crystal  symmetry  system  theory  remark  energy of substitution [eV]
ordered Mg0.5Zn0.5S0.25Te0.75  Pm  As dopant on a S site (As_{S}), 1 out of 4  SevenNet-l3i5 (machine-learned potential)  -  1.5
V2TaMoS8  P-6m2  I dopant on a S site (I_{S}) (site 4 of 4), 1 out of 24  HSE06+D3(BJ)  doubtful  0.7
CoPt2  I4/mmm  Pd dopant on a Pt site (Pd_{Pt}), 1 out of 18  DFT (PBEsol)  -  0.1
Sc2InC  R-3m  Sn substituting for In, 1 in 7  MS-B86bl  doubtful: it includes the strain energy of another functional's geometry  -0.6
TlSe-type In0.5Ga0.5Te  I4/mcm  Ge dopant on a Ga site (Ge_{Ga}), 1 out of 8  r2SCAN+SOC  doubtful: it includes the strain energy of another functional's geometry  1.2
bixbyite In2O3  Ia-3  Fe substituting for In (site 1 of 2), 1 in 16  DFT (PBEsol)  -  1.7
Ni3CuS8  R-3  Zn substituting for Ni, 1 in 6  hybrid DFT (HSE06)  doubtful: it includes the strain energy of another functional's geometry  -6.2
Mg3Pt3Zn2  P63/mcm  Ga substituting for Zn, 1 in 8  r2SCAN+SOC  doubtful: it includes the strain energy of another functional's geometry  -0.1
NbRhCo2  P4/mmm  Cu dopant on a Rh site (Cu_{Rh}), 1 out of 8  vdW-DF-cx  doubtful: it includes the strain energy of another functional's geometry  0.8
Ba3SiO5  I4/mcm  Sr dopant on a Ba site (Sr_{Ba}) (8-fold site), 1 out of 12  DFT (PBEsol)  -  -0.2
Sc8BiSb5  I-4  As substituting for Sb (site 1 of 2), 1 in 10  PET-OMat-S (machine-learned potential)  -  -0.6
Nb4N5  I4/m  P substituting for N (5-fold site), 1 in 20  WC  doubtful: it includes the strain energy of another functional's geometry  3.4
CaB2H8  P42/m  Mg substituting for Ca, 1 in 4  DFT (LDA)  doubtful: it includes the strain energy of another functional's geometry  2.0
r-TiAl2  -  Cr dopant on an Al site (Cr_{Al}) (next to 8 Al and 4 Ti), 1 out of 16  hybrid DFT (HSE06)  doubtful: it includes the strain energy of another functional's geometry  1.9
LaAg3Al  I4mm  Ge dopant on an Al site (Ge_{Al}), 1 out of 5  hybrid DFT (HSE06)  -  -0.6
beta-TaNO  -  Sb dopant on a N site (Sb_{N}), 1 out of 16  rev-vdW-DF2  doubtful: it includes the strain energy of another functional's geometry  10.0
In2GaAl3As6  P1  Zn substituting for Al (site 2 of 3), 1 in 12  DFT (r2SCAN)  doubtful  1.2
Nb4InC2P  P-6m2  Cl dopant on a P site (Cl_{P}), 1 out of 4  rVV10  -  1.1
Ta3PbS6  P63/mcm  Nb dopant on a Ta site (Nb_{Ta}) (site 1 of 2), 1 out of 12  rev-vdW-DF2  doubtful: it includes the strain energy of another functional's geometry  -0.2
ordered In1.5Ga1.5N2As  P3m1  Sn dopant on a Ga site (Sn_{Ga}) (site 2 of 3), 1 out of 9  SevenNet-0 (machine-learned potential)  -  0.4
AgAl7  Fm-3m  Li dopant on an Ag site (Li_{Ag}), 1 out of 4  mBEEF  doubtful: it includes the strain energy of another functional's geometry  -0.1
MgScIrPt  P4mm  Zn substituting for Mg, 1 in 8  DFT (r2SCAN)  -  0.5
LaIr4Se8  R-3m  P substituting for Se (site 1 of 2), 1 in 16  PET-OMAD-S (machine-learned potential)  -  0.4
L12 Pt3Ag  Pm-3m  Re substituting for Ag, 1 in 8  r2SCAN+SOC  -  -0.7